DFT results

With DFT (LDA), we obtain for a Si_As center (site 1 of 2) in B5N3As2 (Cm) (1/6 substitution) (remark: doubtful: it includes the strain energy of another functional's geometry) a substitutional energy of -0.74 eV.
Calculations on Ni2Cr (I4/mmm) with DFT (r2SCAN) yield a DOS within ~0.4 eV of E_F of 1.086 states/eV per atom.
With PBEsol+D3(BJ), we obtain for F substituting for O (site 5 of 5) in Li4TeO5 (P-1) (1 in 20) (remark: doubtful: it includes the strain energy of another functional's geometry) a substitutional energy of 0.06 eV.
With DFT (r2SCAN), we obtain for Mo5Ta2 (R-3m) a DOS within ~0.4 eV of E_F of 0.461 states/eV per atom.
Calculations on a Pb_B center in CuBC4N4 (P-43m) (1/4 substitution) with mBEEF yield a net spin magnetic moment per cell of 1 Bohr magnetons and a largest on-site spin moment of 0.283 Bohr magnetons.
With PET-OMAD-S (machine-learned potential), we obtain for a (311)-oriented La3Sb surface (Pm-3m) (8.9 Å thick film) a surface energy σ of 0.71 J m-2.
With r²SCAN+rVV10+SOC, we obtain for a neutral V_Zr center (site 2 of 3) in AlTa2Zr3C2 (P3m1) (32-atom supercell, referenced to the pure elements) a defect formation energy of 5.67 eV.
With DFT-PBEsol, we obtain for ordered PbS0.5Se0.5 (Pmn21) an atomic volume of 27.0 Å3/atom.
Calculations on Au5Cu6Zn (Immm) with DFT (r2SCAN) yield a length of lattice vector a of 3.948 Å, a unit-cell parameter b of 7.304 Å, a c-axis length of 11.86 Å, a ρ of 13.90 g/cm^3, a mean NN distance of 2.657 Å and a minimum distance between any two atoms of 2.623 Å.
Calculations on MnTaTi2 (P4/mmm) with r²SCAN+SOC yield a DOS within ~0.4 eV of E_F of 0.953 states/eV per atom.
With DFT (r2SCAN), we obtain for a neutral V_O center (site 8 of 9) in NbTiO4 (Cm) (36-atom supercell) a DOS within ~0.4 eV of E_F of 0.328 states/eV per atom.
With DFT (r2SCAN), we obtain for a (110)-oriented VAlO4 surface (Cmcm) (4.5 Å thick film) an electron affinity (EA) of 6.30 eV.
With r²SCAN+SOC, we obtain for a Sn_Ti center (site 1 of 2) in BiTi4N2S (P-6m2) (1/16 substitution) a DOS within ~0.4 eV of E_F of 0.512 states/eV per atom.
Calculations on YScAuAg (P4mm) with TM yield a DOS within ~0.2 eV of E_F of 0.746 states/eV per atom and a mean Fermi velocity ⟨v_F⟩ of 4.329 10⁵ m/s.
With HISS, we obtain for the (10-10) surface of Y2ScGa6 (P6/mmm) (6.3 Å film) a WF of 4.46 eV.
With hybrid DFT (HSE06), we obtain for VTiO4 (Imm2) a largest on-site spin moment of 0.858 Bohr magnetons.
Calculations on a neutral V_Zr center (site 1 of 2) in Zr2Hf3S9Se (P3m1) (45-atom supercell) with r²SCAN+D3(BJ) yield a calculated widest band gap in the vicinity of the Fermi level of 0.786 eV and a calculated gap between the highest occupied and lowest unoccupied levels of 0.786 eV.
Calculations on Ni3Pt4Co (C2/m) with DFT (r2SCAN) yield a length of lattice vector a of 8.635 Å, a unit-cell parameter b of 2.701 Å and a c-axis length of 9.354 Å.
Calculations on Hg6CdZnTe8 (Pm) with Stillinger-Weber (force field) yield a bulk modulus K of 44 GPa.
With r²SCAN+rVV10, we obtain for a (001)-oriented VRb2Se5 surface (C2) (14.8 Å thick film) (remark: not the ground state) an electron affinity (EA) of 4.15 eV.
With DFT-PBEsol, we obtain for a (110)-oriented Al2AgTi surface (P4mm) (8.4 Å thick film) a surface energy σ of 1.38 J m-2.
With mBEEF, we obtain for ScHfAu4 (P4/mmm) a DOS within ~0.2 eV of E_F of 0.225 states/eV per atom.
With DFT-PBEsol, we obtain for the (100) surface of FeAsO4 (Pmn21) (8.7 Å film) (remark: not the ground state) a largest on-site spin moment of 3.962 Bohr magnetons.
With DFT-PBEsol, we obtain for a neutral Xe_i center in SnYb2 (P63/mmc) (36-atom supercell) a DOS within ~0.4 eV of E_F of 0.241 states/eV per atom.
With hybrid DFT (HSE06), we obtain for a (11-20)-oriented Al3PtRu4Ti2 surface (R3m) (4.3 Å thick film) a WF of 4.64 eV.
With DFT (r2SCAN), we obtain for a neutral In_Sb center (site 3 of 3) in AlIn3AsSb3 (P3m1) (32-atom supercell) a DOS within ~0.4 eV of E_F of 0.145 states/eV per atom.
Calculations on Bi substituting for Te (site 3 of 7) in Cd2Hg3Zn2Te7 (Cm) (1 in 21) with DFT (LDA) (remark: doubtful: it includes the strain energy of another functional's geometry) yield a substitutional energy of 1.41 eV.
With OFR2, we obtain for Ga3NiPt4La2 (C222) a DOS within ~0.4 eV of E_F of 0.657 states/eV per atom.
Calculations on the (11-20) surface of InGaAlAs3 (P3m1) (4.1 Å film) with DFT (r2SCAN) yield an ionisation energy of 5.59 eV.
Calculations on a (11-20)-oriented SnCd4S3Te2 surface (R3m) (4.1 Å thick film) with BEEF-vdW yield an electron affinity (EA) of 3.66 eV.
Calculations on PbSiGe6 (I-4) with vdW-DF3-opt1 yield a DOS within ~0.4 eV of E_F of 0.075 states/eV per atom.
Calculations on an Au_Zn center (next to 4 Ca and 4 Sr) in ordered Sr0.5Ca1.5Zn (P4mm) (1/8 substitution) with rev-vdW-DF2 yield a DOS within ~0.4 eV of E_F of 0.857 states/eV per atom.